PtAu2Zn [P4mm], on the lattice of NiAu2Zn; DFT (r2SCAN); ρλ along the c-axis 9.410 10⁻¹⁶ Ω m²
ordered Mg0.75Cd0.25S0.25Se0.25Te0.5 [Cm], P = 2 GPa; DFT-PBEsol; volume per atom 27.7 Å³/atom
Ba3NF3 [Pm-3m]; hybrid DFT (HSE06); calculated band-gap energy 1.55 eV
ordered Ge0.25Si0.75 [Cmcm]; DFT (r2SCAN); cell length a 7.765 angstrom; b-axis lattice constant 10.98 angstrom; c 3.883 angstrom; density 3.147 g/cc; average nearest-neighbor distance ⟨d_NN⟩ 2.362 angstrom
Cu3AuN [Pm-3m]; DFT-PBEsol; ρ(300 K) 12.1 μΩ cm
PtIrNi2Al4 [Pmm2]; hybrid DFT (HSE06); calculated band-gap energy 0.00 eV
LuMgNO [P4/mmm], +2% (110) biaxial strain; rSCAN; calculated band-gap energy 1.31 eV
ordered Mg0.5Zn0.5Se0.25Te0.75 [P-4m2], shear strain of +2.25% between the [100] and [001] directions; hybrid DFT (HSE06); average nearest-neighbor distance ⟨d_NN⟩ 2.651 angstrom; smallest first-neighbour distance of tellurium 2.650 angstrom; longest Te bond length in the first coordination shell 2.778 angstrom
Hf2ZrNbN4 [P4mm]; DFT-PBEsol; density 10.98 g/cc; average nearest-neighbor distance ⟨d_NN⟩ 2.215 angstrom; cell length a 3.169 angstrom; c 8.994 angstrom; average nearest-neighbor distance at the 6-coordinate Nb site 2.247 angstrom
RbCdInBr6 [P312]; optPBE-vdW; calculated band-gap energy 2.39 eV
HfIr2Ga [I4/mmm], -2.4% (001) biaxial strain, out-of-plane dimension fixed; hybrid DFT (HSE06); minimum optical phonon frequency ω_min at the Γ point (imaginary modes negative) 138.4 1/cm
AuCu3O2 [P2]; MACE-MPA-0 (machine-learned potential); Hill shear modulus 5.15 GPa; Hill-averaged Young's modulus 15.17 GPa; ν (Hill average) 0.473; polycrystalline P-wave velocity 3.508 km s⁻¹; v_t (polycrystal) 0.795 km s⁻¹; θ_D from the mean sound velocity 111.5 K
VFeRhPt [Pmmm]; PBEsol+DMFT; largest persistent d-electron local moment in the paramagnet 1.659 μ_B; instantaneous d-shell moment (maximum over sites) 2.355 μ_B; quasiparticle mass enhancement 2.701
CsPS2 [R-3m]; DFT (r2SCAN); calculated band-gap energy 0.73 eV
Li2SrGeSe2S2 [Fmm2]; DFT-PBEsol; minimum optical phonon frequency ω_min at the Γ point (imaginary modes negative) 81.27 1/cm; average electronic part of the relative permittivity 5.736; orientationally averaged refractive index in the long-wavelength limit 2.395
Cu2FeCl4 [I-42m]; DFT-PBEsol; ΔE_f -0.54 eV atom⁻¹
Mg2NiCu [Fm-3m]; EAM (force field); single-crystal elastic constant C11 74.62 GPa; single-crystal elastic constant C12 82.81 GPa; single-crystal elastic constant C44 50.45 GPa
LaYOs2Ge2Si4 [Amm2]; hybrid DFT (HSE06); volume per atom 18.2 Å³/atom
Rb2MgThSe4 [P2/m]; DFT-PBEsol; average electron effective mass 0.70 mₑ
ordered In0.4Al0.6N [R3m]; DFT (r2SCAN); volume per atom 12.4 Å³/atom
Ca2N2Se [C2/c]; DFT (r2SCAN) (remark: doubtful: two programs disagree under PBEsol); volume per atom 18.7 Å³/atom
K2ThCl4IBr [Cm]; DFT-PBEsol; calculated band-gap energy 4.03 eV
Ge3O4 [Pbam]; DFT-PBEsol; minimum optical phonon frequency ω_min at the Γ point (imaginary modes negative) 84.89 1/cm; Tr(κ_L)/3 at 300 K 9.432 W/m-K; average lattice thermal conductivity of the isotopically pure crystal at 300 K 9.727 W/m-K
Zr2CoIr3In2 [C222], +1% (010) biaxial strain; HSEsol; calculated band-gap energy 0.00 eV